Simulation summary

According to r2SCAN, AlMn3Ta2(02-21) [R-3m, rhombohedral] has a specific surface energy of 2.52 J m-2.
At the r2SCAN level, Au3Os5Ta24(112) [P4/mmm, tetragonal] shows a specific surface energy of 2.66 J m-2.
At the r2SCAN level, AlSc3O(211) [Pm-3m, cubic] shows a specific surface energy of 1.56 J m-2.
At the r2SCAN level, Pd7CoS2(010) [P1, triclinic] (remark: perhaps lowered by a distortion) shows a specific surface energy of 1.15 J m-2.
According to r2SCAN, VNbSrNaO6(120) [P2_1, monoclinic] has a specific surface energy of 1.02 J m-2.
At the r2SCAN level, CoMnAs(111) [F-43m, cubic] shows a specific surface energy of 1.52 J m-2.
According to r2SCAN, RuFe3Ca2Si4(1-12) [P1, triclinic] has a specific surface energy of 1.39 J m-2.
At the r2SCAN+rVV10 level, chalcopyrite cadmium germanium arsenide(102) shows a specific surface energy of 0.72 J m-2.
At the r2SCAN level, the (11-20) surface of ZrNb3Mn6Fe2 [P3m1] shows a specific surface energy of 2.25 J m-2.
At the r2SCAN level, the (11-2) surface of Y2CrZrO6 [P21/c] shows a specific surface energy of 1.11 J m-2.
At the r2SCAN level, C15 Ni2Zr(211) (spin-unpolarized) (remark: perhaps lowered by a distortion) shows a specific surface energy of 2.13 J m-2.
At the r2SCAN level, BiNb6Sb(511) [Fmmm, orthorhombic] shows a specific surface energy of 1.38 J m-2.
At the r2SCAN level, Ni2Ca(11-23) [P6/mmm, hexagonal] (spin-unpolarized) shows a specific surface energy of 1.18 J m-2.
At the r2SCAN level, CdSiN2(210) [Pna2_1, orthorhombic] shows a specific surface energy of 1.82 J m-2.
According to r2SCAN, MnCoZn4Ge3Te9(20-1) [Cm, monoclinic] (remark: may be polar) has a specific surface energy of 0.37 J m-2.
At the PBEsol level, Ti5Hf2(0001) [R-3m, rhombohedral] shows a specific surface energy of 1.98 J m-2.
At the r2SCAN level, CuTi4O2(001) [Cmcm, orthorhombic] shows a specific surface energy of 1.84 J m-2.
At the r2SCAN level, Ni5SiB2(211) [I4/mcm, tetragonal] (spin-unpolarized) shows a specific surface energy of 2.16 J m-2.
At the r2SCAN level, CsRbAg2N2O6F2(0001) [P-6m2, hexagonal] shows a specific surface energy of 0.20 J m-2.
At the r2SCAN level, Ga2Zr5Sb2(100) [Cmce, orthorhombic] shows a specific surface energy of 0.87 J m-2.
At the r2SCAN+U level, MnSbO4B(102) [Pnma, orthorhombic] shows a specific surface energy of 0.62 J m-2.
According to r2SCAN, the (130) surface of NaSbO3 [Ima2] has a specific surface energy of 0.15 J m-2.
At the PBEsol level, Mn3V3C(111) [Fd-3m, cubic] shows a specific surface energy of 3.02 J m-2.
At the r2SCAN level, LiBC2O6(001) [C2, monoclinic] shows a specific surface energy of 0.48 J m-2.